With HSE06-D3//r2SCAN+rVV10, we obtain for atomic H adsorbed on a free monolayer of MoS2, with one top S in 16 missing (surface coverage 0.72 /nm²) (remark: not checked against measurements) an adsorption energy (negative if bound) of -2.78 eV and an E(adsorbate/surface) − E(surface) − ½E(H2) of -0.51 eV.